Crystal  System  Functional  Remark  C_Q(¹⁷O) [MHz]
a-InGaZnO4 at a low density of 4.75 g/cm³  O atom (bonded to 2 In and 2 Zn; 3.16 Å from the defect) at interstitial H (charge -1; as H on metal; nearest metals Zn at 1.7 Å, In at 1.8 Å, Zn at 2.9 Å, In at 3.2 Å and Ga at 3.3 Å)  LAK on r²SCAN geometries  such values missed their lab check; a learned potential made the glass; usually not the lowest form at this charge  1.44